Computed values

We ran SOGGA on Y₅ScFe₂O₂ (yttrium scandium iron oxide) (Amm2, orthorhombic) (remark: doubtful: it includes the strain energy of another functional's geometry) and found that its formation energy is -1.16 eV per atom. We ran BEEF-vdW on ordered Li₃As₀.₅P₀.₅ (P6̄m2, hexagonal) and found that its formation energy is -0.72 eV per atom. We ran PBEsol on Ca₂LaYCu₂Se₆ (Pm, monoclinic) and found that its formation energy is -1.51 eV per atom. We ran PET-OMat-S (machine-learned potential) on Cs₃K₂AuSb₂ (cesium potassium gold antimonide) (R3̄m, rhombohedral) and found that its formation energy is -0.49 eV per atom. We ran OFR2 on ZrHf2SeS5 (Cm) (remark: doubtful: it includes the strain energy of another functional's geometry) and found that its formation energy is -1.69 eV per atom. We ran r2SCAN on In5GaN3Sb3 (P3m1) and found that its formation energy is 0.00 eV per atom. When TiTa2W8 (C2/m) is calculated with PET-MAD-S 1.6 (machine-learned potential), the formation energy is -0.08 eV per atom. We ran r2SCAN on Li₃GaH₆ (lithium gallium hydride) (C2/m, monoclinic) and found that its formation energy is -0.20 eV per atom.